DFT-r2SCAN gives FeCu3 in P4/mmm a field gradient Vzz (Fe) of 5.76 ×10²¹ V/m² and a field gradient's asymmetry (Fe) of 0.00.